Computed values

reduced-density amorphous InGaZnO4 (ρ = 5.24 g cm⁻³), Zn atom (neighbours O at 1.95, 1.96, 1.99 and 2.01 Å; nearest metal In at 2.89 Å; 2.93 Å from the defect) at interstitial H (charge +1; as a hydroxyl; nearest metals Ga at 2.4 Å, Zn at 2.5 Å, In at 2.9 Å, Zn at 2.9 Å and Zn at 3.0 Å) / r²SCAN ΔSCF (remark: not checked against measurements; a learned potential made the glass; includes a lasting rearrangement of the glass; without the cell's charged background, about 0.2 eV higher per unit of positive charge) / Zn 2p core-level shift (CLS) from the mean Zn binding energy in the pristine film: 0.29 eV